Formula; Space group; System; Functional; Remark; Result
free-standing (211) slab of antipolar orthorhombic (Pbca) HfO2 with 5 cation layers; -; planes indexed using lattice constants 10.0, 5.2, 5.0 Å, after adsorption of 4 H2O on each face of the 89 Å² cell; r2SCAN+rVV10; this method missed its lab check; "surface energy γ (mean of both faces, relative to the crystal and free H2O at 0 K) 0.51 J/m^2; mean H2O uptake energy per molecule, relative to the adsorbate-free film (negative if downhill) -1.572 eV"
unsupported 6-cation-layer slab model of the rutile (P42/mnm) TiO2 (100) surface; -; (2×2) cell, 1 NH3(ads)/54 Å² on each side; r2SCAN+rVV10; not checked against measurements; surface energy γ (mean of both faces, relative to the crystal and free NH3 at 0 K) 0.73 J/m^2
a free-standing (01-12) film of 3 cation layers cut from α (corundum, R-3c) Al2O3; -; indexed on a 4.8 × 4.8 × 13.0 Å cell, bare; HSE06 on r2SCAN+rVV10 geometries; not checked against measurements; "surface energy γ (mean of both faces) 2.11 J/m^2; energy relative to the bulk α (corundum, R-3c) phase 1064.9 meV per cation; absolute difference in E_vac between the top and bottom surfaces 1.92 eV"
m-ZrO2 (111) slab in vacuum (P21/c, 5 cation layers); -; 1 O adsorbed as peroxide per 49 Å² cell on each surface; LDA on r2SCAN+rVV10 geometries; not checked against measurements; "surface energy γ (mean of both faces, relative to the crystal and free O2 at 0 K) 1.46 J/m^2; ΔE vs. bulk m-phase (P21/c) and free O2 at 0 K 450.8 meV per cation; reaction energy per O added to the bare film as a peroxide from O2 (negative if favourable) -0.177 eV; absolute difference in E_vac between the top and bottom surfaces 0.00 eV"
tungsten disilicide; I4/mmm; (102) slab, outer planes as cut: Si/Si/W/Si at depths of 0.0/0.4/0.8/1.2 Å, axes: 3.2 × 3.2 × 7.9 Å; rev-vdW-DF2; not checked against measurements; "surface energy γ (at mid-range chemical potentials) 2.64 J/m^2; surface energy γ (Si-poor limit) 2.75 J/m^2; surface energy γ (Si-rich limit) 2.53 J/m^2"
dinickel silicide; Pnma; (102) slab, outer planes as cut: Si/Si/Si/Ni at depths of 0.0/0.1/0.2/0.4 Å, axes: 5.0 × 3.7 × 7.0 Å; rev-vdW-DF2; not checked against measurements; "surface energy γ (at mid-range chemical potentials) 2.22 J/m^2; surface energy γ (Si-poor limit) 2.37 J/m^2; surface energy γ (Si-rich limit) 2.07 J/m^2"
WAl5; P6322; (10-11) surface, outer planes as cut: W/Al/W/Al at depths of 0.0/0.3/0.6/0.9 Å; optB88-vdW//rev-vdW-DF2; not checked against measurements; surface energy γ (at mid-range chemical potentials) 2.73 J/m^2
Pca2_1 Hf0.5Zr0.5O2 (101) slab in vacuum (8 cation layers); -; polar axis [001], Hf planes alternating with Zr planes, adsorbed Cl⁻ (positive face) and H⁺ (negative face), each at a coverage of 1 per 37 Å²; one-shot HSE06 on r2SCAN+rVV10 orbitals and geometries; not checked against measurements; "surface energy γ (mean of both faces, relative to the crystal and free HCl at 0 K) 1.09 J/m^2; ΔE vs. bulk m-phase (P21/c) and free HCl at 0 K 377.8 meV per cation; E(parent bulk) − E(monoclinic P21/c bulk) 66.1 meV per cation; E(products) − E(reactants) per pair of charges put on the faces when the bare slab takes up HCl -3.297 eV"
CuAl; C2/m; (310) surface, outer planes as cut: Cu/Cu/Al/Cu at depths of 0.0/0.3/0.5/0.8 Å, axes: 12.1 × 4.1 × 6.9 Å; rev-vdW-DF2; not checked against measurements; "surface energy γ (at mid-range chemical potentials) 1.79 J/m^2; surface energy γ (Al-poor limit) 1.75 J/m^2; surface energy γ (Al-rich limit) 1.83 J/m^2"
titanium trialuminide; I4/mmm; (101) slab, outer planes as cut: Ti/Al/Al/Al at depths of 0.0/0.9/1.8/2.6 Å, axes: 3.8 × 3.8 × 8.6 Å; RPBE//rev-vdW-DF2; not checked against measurements; surface energy γ (at mid-range chemical potentials) 2.45 J/m^2
free-standing rock-salt (Fm-3m) MgO(110) slab with 16 cation layers; -; bare surfaces; one-shot HSE06 on r2SCAN+rVV10 orbitals and geometries; not checked against measurements; "surface energy γ (mean of both faces) 2.41 J/m^2; energy relative to the bulk rock salt (Fm-3m) phase 233.0 meV per cation"
a free-standing (11-20) film of 10 cation layers cut from wurtzite (P63mc) AlN; -; bare; LDA on r2SCAN+rVV10 geometries; not checked against measurements; "surface energy γ (mean of both faces) 2.58 J/m^2; E_rel (ref. bulk WZ, P63mc) 430.0 meV per cation; absolute difference in E_vac between the top and bottom surfaces 0.00 eV"
a free-standing (100) film of 6 cation layers cut from rutile (P42/mnm) GeO2; -; bare; LDA on r2SCAN+rVV10 geometries; not checked against measurements; "surface energy γ (mean of both faces) 1.37 J/m^2; formation energy from the bulk rutile polymorph (P42/mnm) 360.8 meV per cation; absolute difference in E_vac between the top and bottom surfaces 0.00 eV"
TiSi2; Fddd; (011) surface, outer planes as cut: Ti2/Si2/Si2/Ti2 at depths of 0.0/1.0/2.0/3.0 Å, axes: 4.8 × 8.3 × 8.5 Å; rev-vdW-DF2; not checked against measurements; "surface energy γ (at mid-range chemical potentials) 2.91 J/m^2; surface energy γ (Si-poor limit) 2.86 J/m^2; surface energy γ (Si-rich limit) 2.96 J/m^2"
ruthenium aluminide; Pm-3m; (3 2 -1) face, miscut from (110), without reconstruction; r2SCAN+rVV10 on rescaled PBEsol geometries; "not checked against measurements; run without spin, though a magnetic state lies lower"; surface energy γ 2.97 J/m^2
free-standing wz-ZnO(11-20) (bulk space group P6_3mc, thickness of 10 cation layers); -; lattice relaxed parallel to the surface, original as-cut areas, both faces bare; r2SCAN+rVV10; not checked against measurements; "surface energy γ (mean of both faces) 1.35 J/m^2; E_rel (ref. bulk WZ, P63mc) 244.6 meV per cation; absolute difference in E_vac between the top and bottom surfaces 0.00 eV"